Calculated properties

Calculations on zinc blende Al0.67Sc0.33N with Mg on 4.17% of the cation sites and Hf on 4.17% of the cation sites (stress-free, one quasi-random Al28Sc16Hf2Mg2N48 cell) with r²SCAN+rVV10 yield a mean Bader charge of Al of 2.48 e, a mean Bader charge of Sc of 1.86 e, a mean Bader charge of Mg of 1.69 e, a mean Bader charge of Hf of 2.29 e and a mean Bader charge of N of -2.23 e.
With r²SCAN+rVV10, we obtain for the layered hexagonal polymorph of AlN (kept unbuckled) with calcium on 12.5% of the metal sites and 4.17% of the nitrogen sites vacant for charge balance (fully relaxed Al₄₂Ca₆N₄₆ supercell, one special quasi-random structure) a mean Bader charge of Al of 2.51 e, a mean Bader charge of Ca of 1.36 e and a mean Bader charge of N of -2.47 e.
Calculations on In+Y co-substituted rocksalt AlN (cation-site fractions: 16.7% In, 16.7% Y) (fully relaxed Al₃₂In₈Y₈N₄₈ supercell, one special quasi-random structure) with r²SCAN+rVV10 yield a mean Bader charge of Al of 2.51 e, a mean Bader charge of Y of 2.00 e, a mean Bader charge of In of 1.63 e and a mean Bader charge of N of -2.28 e.
Calculations on rock salt Al0.67Sc0.33N with C on 4.17% of the anion sites and O on 4.17% of the anion sites (stress-free, one quasi-random Al32Sc16C2N44O2 cell) with r²SCAN+rVV10 yield a mean Bader charge of Al of 2.52 e, a mean Bader charge of Sc of 1.89 e, a mean Bader charge of N of -2.32 e, a mean Bader charge of C of -2.81 e and a mean Bader charge of O of -1.62 e.
Calculations on antipolar orthorhombic Hf₀.₅Zr₀.₅O₂ (Pbca) with 6.25% of the cations replaced by Al and 3.12% of the anions by Cl (fully relaxed Hf₁₅Zr₁₅Al₂O₆₂Cl₂ supercell, one special quasi-random structure) with r²SCAN+rVV10 yield a mean Bader charge of Al of 2.58 e, a mean Bader charge of Hf of 2.72 e, a mean Bader charge of Zr of 2.68 e, a mean Bader charge of O of -1.36 e and a mean Bader charge of Cl of -0.79 e.
Calculations on Al₀.₇₅Sc₀.₂₅N:Si,C (layered hexagonal, planarity enforced, Si = 4.17% of cations, C = 4.17% of anions) (fully relaxed Al₃₄Sc₁₂Si₂C₂N₄₆ supercell, one special quasi-random structure) with r²SCAN+rVV10 yield a mean Bader charge of Al of 2.51 e, a mean Bader charge of Sc of 1.88 e, a mean Bader charge of Si of 3.09 e, a mean Bader charge of N of -2.35 e and a mean Bader charge of C of -3.03 e.